Simulation summary

The reaction [C5H6O2]H* + RuCpEt(CO)2 → [C5H6O2]Ru(C5H5)(CO)2* + C2H6 (RuCpEt(CO)2 = dicarbonyl(cyclopentadienyl)(ethyl)ruthenium) at a full inhibitor layer of acetylacetone (enol) (bound by Hacac → C5H7O2* + ½ H2; 2.5 per nm²) on clean Ru(0001) surface (simulation cell cross-section 1.57 nm²) was studied in rev-vdW-DF2//r2SCAN+rVV10 (remark: not checked against measurements), where its ETS relative to the separated reactants equals 1.40 eV, its activation barrier from the adsorbed state equals 2.09 eV and its energy of the adsorbed products relative to the separated reactants equals 0.08 eV.
Within r2SCAN+rVV10, the reaction Mo(CO)6 → Mo(CO)5* + CO* at a full inhibitor layer of pyrrole (bound by pyrrole → C4H4N* + ½ H2; 4.7 per nm²) on clean W(110) surface (simulation cell cross-section 1.48 nm²) (remark: not checked against measurements; an unconfirmed saddle; the inhibitors move aside, over an unknown barrier) is found to have an ETS relative to the separated reactants of 1.04 eV, an activation barrier from the adsorbed state of 1.72 eV and a ΔE‡ shift of the TS level by the inhibitor (inhibited − uninhibited, best site on each) of 6.64 eV.
The reaction MoCl5 → MoCl4* + Cl* at a full inhibitor layer of trimethoxy(propyl)silane (bound by Si(nPr)(OMe)3 → SiC5H13O2* + CH3O*; 1.3 per nm²) on bare (001) face of TiSi2 in the C54 structure (Strukturbericht notation) (simulation cell cross-section 1.57 nm²) was studied in optB88-vdW//r2SCAN+rVV10 (remark: not checked against measurements; an unconfirmed saddle; other bonds change too; the inhibitors move aside, over an unknown barrier; the slab has a lower form), where its ETS relative to the separated reactants equals -4.99 eV, its activation barrier from the adsorbed state equals 0.05 eV and its ΔE‡ shift of the TS level by the inhibitor (inhibited − uninhibited, best site on each) equals 1.81 eV.
Within r2SCAN+rVV10, the reaction [C2H2N3]* + Ru(EtCp)2 → EtCp* + [C2H2N3]Ru(EtCp) (Ru(EtCp)2 = bis(ethylcyclopentadienyl)ruthenium) at a full inhibitor layer of 1,2,4-triazole (bound by triazole + OH* → C2H2N3* + H2O; 3.4 per nm²) on amorphous SiO2 with 4.1 OH per nm² (1.45 nm² cell) (remark: not checked against measurements; a higher saddle may lie on the way; from a constrained structure, not a true saddle; one patch of a glass that a learned potential made; the slab has a lower form) is found to have an ETS relative to the separated reactants of 2.38 eV and an activation barrier from the adsorbed state of 3.17 eV.
The reaction [C4H9S]* + SiH2I2 → I* + [C4H9S]SiH2I* at a full inhibitor layer of butanethiol (bound by BuSH → C4H9S* + ½ H2; 5.6 per nm²), less one molecule per cell, on clean TiN(100) (simulation cell cross-section 1.78 nm²) was studied in rev-vdW-DF2//r2SCAN+rVV10 (remark: not checked against measurements; other bonds change too; the reference layer relaxed to a lower form), where its ETS relative to the separated reactants equals 0.99 eV, its activation barrier from the adsorbed state equals 1.36 eV and its energy of the adsorbed products relative to the separated reactants equals 0.37 eV.
The reaction O-H* + Ru(EtCp)2 → O-Ru(EtCp)* + EtCpH (Ru(EtCp)2 = bis(ethylcyclopentadienyl)ruthenium) at a full inhibitor layer of (dimethylamino)trimethylsilane (bound by SiMe3(NMe2) + H* → SiC3H9* + C2H7N; 3.4 per nm²), less one molecule per cell, on OH- and H-passivated Si(100)-(2×1) with one of each on every dimer and the OH groups lined up on a single side of the row (simulation cell cross-section 1.18 nm²) was studied in optB88-vdW//r2SCAN+rVV10 (remark: not checked against measurements; a higher saddle may lie on the way; a spectator ligand has slipped on or left its metal; an unconfirmed saddle), where its ETS relative to the separated reactants equals 2.43 eV and its activation barrier from the adsorbed state equals 3.69 eV.
The reaction [CHO2]* + MoCl5 → Cl* + [CHO2]MoCl4 at a full inhibitor layer of HCOOH (bound by HCOOH + NH2* → CHO2* + NH3; 4.3 per nm²) on amorphous Si3N4 with 4.3 NH2 and 4.3 NH per nm² (1.16 nm² cell) was studied in HSE06-D3(BJ)//r2SCAN+rVV10 (remark: not checked against measurements; its edge-sharing tetrahedra may be unusually reactive; one patch of a glass that a learned potential made; the slab has a lower form), where its ETS relative to the separated reactants equals 1.13 eV, its activation barrier from the adsorbed state equals 2.29 eV, its energy of the adsorbed products relative to the separated reactants equals -0.81 eV and its ΔEr for non-interacting reactants going to non-interacting products equals 0.44 eV.
The reaction [C4H10N]* + HfCl4 → Cl* + [C4H10N]HfCl3 at a full inhibitor layer of butylamine (bound by BuNH2 + OH* → C4H10N* + H2O; 4.2 per nm²) on non-crystalline HfO2 with 6.7 surface OH groups per square nanometer (simulation cell cross-section 1.19 nm²) was studied in HSE06-D3(BJ)//r2SCAN+rVV10 (remark: not checked against measurements; one patch of a glass that a learned potential made), where its ETS relative to the separated reactants equals -0.10 eV, its activation barrier from the adsorbed state equals 0.82 eV, its energy of the adsorbed products relative to the separated reactants equals -0.47 eV and its ΔEr for non-interacting reactants going to non-interacting products equals 0.25 eV.
The reaction Hf(MeCp)2Me(OMe) → Hf(MeCp)2(OMe)* + Me* (Hf(MeCp)2Me(OMe) = methoxo(methyl)bis(methylcyclopentadienyl)hafnium) at a full inhibitor layer of aniline (bound by aniline → C6H6N* + ½ H2; 5.4 per nm²), less one molecule per cell, on clean Cu(111) surface (simulation cell cross-section 1.48 nm²) was studied in rev-vdW-DF2//r2SCAN+rVV10 (remark: not checked against measurements; a lower path may exist; a surface atom is drawn up, over an unknown barrier; from a constrained structure, not a true saddle), where its ETS relative to the separated reactants equals 1.95 eV, its activation barrier from the adsorbed state equals 2.50 eV and its ΔE‡ shift of the TS level by the inhibitor (inhibited − uninhibited, best site on each) equals 2.24 eV.
Within optB88-vdW//r2SCAN+rVV10, the reaction Mo(MeCp)(CO)2(NO) → O* + C8H7MoNO2* (Mo(MeCp)(CO)2(NO) = dicarbonyl(methylcyclopentadienyl)(nitrosyl)molybdenum) at a full inhibitor layer of acetylacetone (enol) (bound by Hacac → C5H7O2* + ½ H2; 3.3 per nm²), less one molecule per cell, on bare Mo(110) (1.54 nm² cell) (remark: not checked against measurements; a spectator ligand has slipped on or left its metal; from a constrained structure, not a true saddle) is found to have an ETS relative to the separated reactants of -0.83 eV and a ΔE‡ shift of the TS level by the inhibitor (inhibited − uninhibited, best site on each) of 5.16 eV.
Within optB88-vdW//r2SCAN+rVV10, the reaction O-H* + HfCl4 → O-HfCl3* + HCl at a full inhibitor layer of (dimethylamino)trimethylsilane (bound by SiMe3(NMe2) + H* → SiC3H9* + C2H7N; 3.4 per nm²), less one molecule per cell, on non-crystalline TiO2 with 4.1 surface OH groups per square nanometer (simulation cell cross-section 1.46 nm²) (remark: not checked against measurements; one patch of a glass that a learned potential made) is found to have an ETS relative to the separated reactants of -0.80 eV, an activation barrier from the adsorbed state of 0.81 eV, a ΔE‡ shift of the TS level by the inhibitor (inhibited − uninhibited, best site on each) of 0.58 eV, an energy of the adsorbed products relative to the separated reactants of -1.05 eV and a ΔEr for non-interacting reactants going to non-interacting products of -0.73 eV.
The reaction O-H* + MoO2Cl2 → O-MoO2Cl* + HCl at a full inhibitor layer of hexamethyldisilazane (bound by SiMe3(NHSiMe3) + H* → SiC3H9* + SiC3H11N; 2.7 per nm²), less one molecule per cell, on non-crystalline Al2O3 with 7.2 surface OH groups per square nanometer (simulation cell cross-section 1.11 nm²) was studied in r2SCAN+rVV10 (remark: not checked against measurements; one patch of a glass that a learned potential made; the slab has a lower form), where its ETS relative to the separated reactants equals -0.07 eV, its activation barrier from the adsorbed state equals 1.18 eV, its energy of the adsorbed products relative to the separated reactants equals -0.63 eV and its ΔEr for non-interacting reactants going to non-interacting products equals -0.24 eV.
The reaction O-H* + Ru(EtCp)2 → O-Ru(EtCp)* + EtCpH (Ru(EtCp)2 = bis(ethylcyclopentadienyl)ruthenium) at a full inhibitor layer of aniline (bound by aniline + OH* → C6H6N* + H2O; 3.6 per nm²) on wurtzite CoO(0001) with 5.7 bridging OH per nm² (a model of cobalt's native oxide) (1.40 nm² cell) was studied in r2SCAN+rVV10 (remark: not checked against measurements; a higher saddle may lie on the way; an unconfirmed saddle; other bonds change too), where its ETS relative to the separated reactants equals 2.55 eV, its activation barrier from the adsorbed state equals 3.31 eV and its ΔE‡ shift of the TS level by the inhibitor (inhibited − uninhibited, best site on each) equals 1.71 eV.
The reaction Si-CH3 + H2O → Si-OH + CH4 of one molecule with one Si-CH3 bond in low-k organosilicate glass (SiCOH) with a 1:3 CH3:Si ratio (Si30C10O55H30 supercell) (mean from a sample of 3 typical bonds) was studied in PBE0-D3(BJ) on r2SCAN+rVV10 geometries (remark: barely checked against measurements; the glass is a bond-switching model; probably about 0.2 eV too low, to judge by coupled cluster on molecules), where its ETS (vs. free gas + empty glass) equals 1.86 eV and its E_act with respect to the molecule's most favorable state next to the bond equals 2.23 eV.
Within HSE06-D3(BJ)//r2SCAN+rVV10, the reaction O-H* + MoO2Br2 → O-MoO2Br* + HBr on hydroxylated m-ZrO2(-111) with 4.5 bridging OH/nm² (simulation cell cross-section 1.33 nm²) (remark: r2SCAN+rVV10 missed its lab check on barriers) is found to have an ETS relative to the separated reactants of -2.29 eV.
Within HSE06-D3(BJ)//r2SCAN+rVV10, the reaction O-H* + Hf(MeCp)2Me(OMe) → O-Hf(MeCp)2Me* + MeOH (Hf(MeCp)2Me(OMe) = methoxo(methyl)bis(methylcyclopentadienyl)hafnium) on non-crystalline Ta2O5 with 4.7 surface OH groups per square nanometer (simulation cell cross-section 1.27 nm²) (remark: r2SCAN+rVV10 missed its lab check on barriers; one patch of a glass that a learned potential made; the slab has a lower form) is found to have an ETS relative to the separated reactants of -1.37 eV.